Computed values

crystal & symmetry & system & theory & remark & result \\
\hline
MgO & Fm-3m & Hf on Mg's site & r²SCAN & - & Bader charge of the Hf atom (defect charge +2) 2.63 e; Bader charge of the Hf atom (defect charge +1) 2.08 e; Bader charge of the Hf atom (defect charge 0) 1.53 e \\
neutral aqueous hydrolysis of Si(OSiH$_3$)F$_2$–OSiH$_3$ (a cluster mimicking SiO$_2$) at the Si–O bond & - & 3 further explicit waters, in pure water, associative path & ωB97M-V/C-PCM//B3LYP-D4 & this method missed its lab check; in ωB97M-V/SMD it lies below a neighboring minimum, so is no barrier from that side & Gibbs energy of the second transition state relative to the separated reactants (H transfer, 25 °C) 40.9 kJ/mol \\
hydroxylated α-Al2O3(0001), with 15.3 bridging OH per nm² & - & band of the O-H stretch of hydrogen-bonded OH bonded to two Al and Hf (2 modes per cell) at the reacting site before the step O-H* + O-HfCl3* → (O)2HfCl2* + HCl (earlier: HfCl4 binds at O-H and loses Cl as HCl), 1.4 nm² cell & GGA-PBEsol & - & mean length of the stretching bonds 1.003 Å \\
amorphous indium-zinc oxide (1:3 In:Zn) & - & O atom (bonded to 1 In and 3 Zn; to 1 In and 4 Zn without the defect; 3.29 Å from the defect) at an O vacancy holding two H (charge 0; as two H on metals; the missing O was bonded to 1 In and 3 Zn; nearest metals Zn at 1.9 Å, Zn at 2.1 Å, Zn at 2.2 Å, In at 2.3 Å and Zn at 3.0 Å) & r²SCAN & not checked against measurements; a learned potential made the glass; with the core hole its sign may differ & initial-state O 1s binding-energy shift (relative to its element's mean in the defect-free film) -0.48 eV; initial-state O 1s binding-energy shift (relative to the same atom without the defect) 0.01 eV \\
NH$_2$* → NH* + H* over Ir(211) with a NH precoverage of 9.1 per nm² & - & 1.09 nm² cell & r²SCAN+rVV10//rev-vdW-DF2 & the same calculation in rev-vdW-DF2 missed its lab check on clean surfaces' barriers; the layer rearranges into a higher form than its reference, and a lower one may exist & activation barrier from the adsorbed reactant 1.22 eV; reverse activation barrier from the separately adsorbed products 0.59 eV; energy of the transition state less that on the clean surface, both relative to the gas 0.94 eV \\
the reaction WCl5(g) + 2 SiCl4(g) + 13/2 H2(g) → WSi2(s) + 13 HCl(g) & - & - & rev-vdW-DF2 & this method missed its lab check, putting depositions too far uphill & electronic reaction energy 5.66 eV; reaction free energy with each gas at 1 bar (200 °C) 3.12 eV; reaction free energy with each gas at 1 bar (300 °C) 2.58 eV; reaction free energy with each gas at 1 bar (400 °C) 2.05 eV \\
amorphous multicomponent oxide with In, Ga and Zn cations in a mole ratio of 1:1:4 & - & O atom (neighbours Ga at 1.83 Å (which has 4 O), Zn at 1.93 Å (4 O), In at 2.22 Å (6 O)), defect-free, quenched sample 4, 1 eV broadening, energy scale calibrated to ZnO's measured peak & r²SCAN with half a core hole & not checked against measurements; a learned potential made the glass & peak cross-section of the O K-edge absorption (1st of 2 peaks) 1.08 Mb; peak cross-section of the O K-edge absorption (2nd of 2 peaks) 0.99 Mb \\
the gas-phase dissociative ionization e⁻ + SCl3 → SCl2⁺ + Cl + 2 e⁻ & - & - & r²SCAN-D4//ωB97X-D3(BJ) & not checked against measurements & thermochemical threshold energy at 0 K 10.36 eV \\